Calculated properties

HSE06 hybrid DFT gives SrCu2O2 (No. 141) a calculated band gap of 3.2 eV. Experimentally, SrCu2O2 (I41/amd) has an optical gap of 3.3 eV (tetragonal, direct, approximate).
DD-r2SCANH gives Sr3In4O9 (R32) a calculated band gap of 4.1 eV.
HSE06 hybrid DFT predicts that IrPtRu2Ni4Si4 (No. 107) has a calculated band gap of 0.0 eV.
HSE06 hybrid DFT predicts that Pb6HgSe3Te4 (No. 160) has a calculated band gap of 0.7 eV.